{"compound": "bare C54-TiSi2(001)", "system": "N atom (bonded to 3 F, and to Ti of the surface) of intact adsorbed NF3, coverage 0.64 per nm²", "method": "r2SCAN+rVV10", "remark": "the thin slab distorts; the surface is metastable, as it has a lower form; at best metastable, as a reacted form is lower", "min. N-F bond distance [Å]": 1.37, "longest N–F bond length [Å]": 1.40, "bond length between adsorbate N and surface Ti [Å]": 2.37, "height relative to the topmost heavy atom of the surface before adsorption [Å]": 2.4}